First-principles data

Crystal & Case & Theory & Remark & ¹⁷O quadrupole coupling constant (C_Q) [MHz] \\
\hline
InGaZnO$_4$ (amorphous, quench rate = 3 K/ps) & O atom (bonded to 1 In, 1 Ga and 2 Zn; to 2 Ga and 2 Zn without the defect; 3.01 Å from the defect) at interstitial H (charge -1; as a hydroxyl; nearest metals Ga at 2.3 Å, Zn at 2.5 Å, Zn at 2.6 Å, In at 3.0 Å and Zn at 3.1 Å) & LAK on r²SCAN geometries & such values missed their lab check; a learned potential made the glass; it may ionize in a larger cell; metals trap two of the electrons, and in HSE06 such forms are almost never as stable as charge +1 & -2.17 \\
In$_2$O$_3$ (amorphous) & O atom (bonded to 4 In; 2.93 Å from the defect) at interstitial H (charge +1; as a hydroxyl; nearest metals In at 2.6 Å, In at 2.6 Å, In at 2.6 Å, In at 3.1 Å and In at 3.5 Å) & HSE06 on r²SCAN geometries & such values missed their lab check; a learned potential made the glass; the sign means little, as η is near 1 & 1.76 \\